Simulation summary

| compound | case | method | shortest Pd-Pd distance within the cluster [Å] | shortest distance to a surface Rh atom [Å] | net Bader charge on the cluster [e] | net Hirshfeld spin moment on the cluster [μB] | adhesion energy against the free cluster frozen in this shape (positive if bound) [eV] |
|---|---|---|---|---|---|---|---|
| Pd5/Rh(111) | most stable isomer lying flat on the surface | DFT-PBEsol | 2.67 | 2.59 | -0.26 | 0.0 | 12.19 |